Calculated properties

[DFT-r2SCAN] hexagonal Be1 Li1 P1 [P63/mmc]: formation energy = -0.65 eV atom⁻¹
[TM] monoclinic Pt1 S2 Se2 Ta1 [C2/m] (remark: doubtful: it includes the strain energy of another functional's geometry): formation energy = -0.57 eV atom⁻¹
[MACE-MPA-0 (machine-learned potential)] tetragonal Co1 In8 Sc2 [P4/mmm]: formation energy = -0.24 eV atom⁻¹
[DFT-HSE06] monoclinic Ag2 Cu1 Rb1 Se2 [C2/m]: formation energy = -0.56 eV atom⁻¹
[PET-MAD-S 1.6 (machine-learned potential)] trigonal F6 Mg2 Pb1 [P-31m]: formation energy = -3.41 eV atom⁻¹
[SevenNet-l3i5 (machine-learned potential)] trigonal Co1 Mn2 Pd5 [P3m1]: formation energy = 0.03 eV atom⁻¹
[DFT-PBEsol] tetragonal Fe1 Pt4 Zn3 [I4/mmm]: formation energy = -0.45 eV atom⁻¹
[GAM] monoclinic Au4 Hf2 Pd3 [C2/m]: formation energy = -0.43 eV atom⁻¹
[DFT-PBEsol] rhombohedral Mg1 O6 Pb1 V1 Zn1 [R3]: formation energy = -1.89 eV atom⁻¹
[DFT-PBEsol] Mn2Fe3Al4 [P-3m1]: formation energy = -0.23 eV atom⁻¹
[DFT-PBEsol] rhombohedral Co3 Cu1 Nb2 [R-3m]: formation energy = -0.09 eV atom⁻¹
[DFT-PBEsol] Ta2WMoCo8 [P3m1]: formation energy = -0.15 eV atom⁻¹
[DFT-r2SCAN] Na2FeRuO6 [R-3] (remark: doubtful: it includes the strain energy of another functional's geometry): formation energy = -1.33 eV atom⁻¹
[DFT-HSE06] rhombohedral Ca1 Cu2 Ga1 [R-3m]: formation energy = -0.28 eV atom⁻¹
[DFT (LDA)] monoclinic ordered GaAsSe1.5Te1.5 [P2/m]: formation energy = -0.17 eV atom⁻¹
[SCAN+rVV10] orthorhombic Ag3 Ti2 [Cmcm] (remark: doubtful: it includes the strain energy of another functional's geometry): formation energy = -0.04 eV atom⁻¹
[LAK] orthorhombic ordered In1.5Al0.5NAs [Pmm2] (remark: doubtful: it includes the strain energy of another functional's geometry): formation energy = -0.18 eV atom⁻¹
[BEEF-vdW] Ba6FeCoC8 [P-1] (remark: doubtful: it includes the strain energy of another functional's geometry): formation energy = -0.05 eV atom⁻¹
[MACE-MPA-0 (machine-learned potential)] orthorhombic Ni1 Pd1 Rh4 Zr2 [Cmmm]: formation energy = -0.67 eV atom⁻¹
[DFT-HSE06] tetragonal Li2 O2 Sr1 [I41/amd]: formation energy = -2.09 eV atom⁻¹
[HSE06+D3(BJ)] Ge5SSe5Te4 [P3m1] (remark: doubtful: it includes the strain energy of another functional's geometry): formation energy = -0.06 eV atom⁻¹
[r2SCAN+D3(BJ)] monoclinic Nb1 Pt1 S4 [P2/m]: formation energy = -0.75 eV atom⁻¹
[DFT (LDA)] orthorhombic Mg1 Sc5 Sn1 Zr1 [Amm2] (remark: doubtful: it includes the strain energy of another functional's geometry): formation energy = -0.20 eV atom⁻¹
[DFT-PBEsol] tetragonal Fe2 Nb1 Ta4 Ti1 [P4/mmm]: formation energy = -0.08 eV atom⁻¹
[r2SCAN+D3(BJ)] tetragonal C2 Cs1 Cu1 [P42/mmc]: formation energy = 0.23 eV atom⁻¹
[BEEF-vdW] orthorhombic Al5 Hf6 Zn1 [Cmmm] (remark: doubtful: it includes the strain energy of another functional's geometry): formation energy = -0.31 eV atom⁻¹
[DFT-PBEsol] orthorhombic ordered CdS0.5Se0.5 [Pmmn]: formation energy = -0.49 eV atom⁻¹
[optB86b-vdW] orthorhombic Pb1 Rh2 Sn3 [Fmm2]: formation energy = -0.34 eV atom⁻¹
[DFT-r2SCAN] hexagonal Ga2 Pb1 Pt2 [P63/mmc]: formation energy = -0.52 eV atom⁻¹
[r2SCAN+rVV10] orthorhombic Ba3 Co1 [Cmmm]: formation energy = 0.42 eV atom⁻¹
[DFT-r2SCAN] NaAuO2 [C2/m]: formation energy = -0.93 eV atom⁻¹
[DFT-r2SCAN] Zr2MnIr2NiAl2 [Fmm2]: formation energy = -0.71 eV atom⁻¹